Crystal	Case	Method	Remark	Core-level C 1s binding-energy shift (relative to C bonded to H, O and C in gaseous MeCHO) [eV]
a-SiO₂ (4.1 Si-CH₃/nm²)	C atom (in C2H4O; bonded to H, O and C, and to C of the surface) of reacted MeCHO (turned into C3H7O (with CH3 from the slab, on Si)), surface concentration Γ = 0.69 nm⁻²	PBEsol ΔSCF on r2SCAN+rVV10 geometries	not checked against measurements; one small patch, and a learned potential made the glass; other products may be lower	-2.79